crystal & symmetry & case & measured & theory & remark & result \\
\hline
monoclinic ScYN2(010) & C2/m, #12 & 8.3 Å film & - & PBEsol & - & ionization energy 2.96 eV \\
Pt4GeSi3 & P21/m & - & - & LDA & doubtful: it includes the strain energy of another functional's geometry & formation energy -0.66 eV atom⁻¹ \\
SnSi3Ge4 & P3m1 & Bi substituting for Sn, 1 in 4 & - & PBE & - & D(E) averaged from about 0.4 eV below to about 0.4 eV above EF 0.146 states/eV per atom \\
TaMoCo2 & Pmmm & (110) surface, 4.3 Å film & - & PBEsol & - & γ_surf 2.66 J/m² \\
FePt2Ni & P4/mmm & (110) surface, 5.8 Å film & - & PBE & - & D(E) averaged from about 0.2 eV below to about 0.2 eV above EF 1.378 states/eV per atom; electron spin polarization in an energy window around EF -51.46 %; max. atomic spin moment ms 3.198 Bohr magnetons \\
monoclinic La4N3H3 & P2/m, #10 & - & - & PBEsol & - & cell volume per atom 16.8 Å^3/atom \\
FeNi3 & - & (111) slab, about 8 Å thick, with Pd for the outermost Ni & - & AM05 & - & max. atomic spin moment ms 3.029 Bohr magnetons \\
trigonal cuprous iodide (CuI) & P3m1, #156 & ultrathin sheet, 2 layers & - & PET-OMAD-S+D3(BJ) (machine-learned potential) & - & cleaving energy 0.56 J/m² \\
tetragonal hafnium dioxide(100) & - & 5.4 Å film & - & LDA & doubtful: it includes the strain energy of another functional's geometry & γ_surf 2.26 J/m² \\
ilmenite magnesium metatitanate(0001) & - & 13.9 Å film & bulk MgTiO3 (R-3): band gap 3.7 eV (298 K) & HSEsol & - & theoretical minimum direct band gap 5.270 eV \\
orthorhombic SiGe(001) & Pnma, #62 & 6.8 Å film, hydrogen-capped & - & PBE & - & surface energy referenced to the bulk and molecular H2 0.208 J/m² \\
tetragonal barium manganese arsenide (BaMn2As2) & I4/mmm, #139 & La_{Ba} center, 1 in 5 & - & PBEsol & - & a 3.993 Å; c-axis length 12.81 Å; average nearest-neighbor distance at the 20-coordinate dopant site 3.637 Å; volume change per atom -2.900 % \\
Sn3Ge & P-4m2 & - & - & GFN1-xTB (tight binding) & - & ΔH_mix from the Fd-3m end members Ge and Sn -181.4 meV per atom \\
rhombohedral antimony tritelluride (Sb2Te3) & R-3m, #166 & ultrathin sheet, 1 layer & - & revPBE+D3(BJ) & - & electron effective mass 0.10 m₀ \\
rhombohedral Sb2STe2 & R3m, #160 & ultrathin sheet, 2 layers & - & PET-OMAD-S+D3(BJ) (machine-learned potential) & - & cleaving energy 0.81 J/m² \\
MgCdSnGeO6 & R3 & - & - & RPBE & - & electron effective mass 0.23 m₀ \\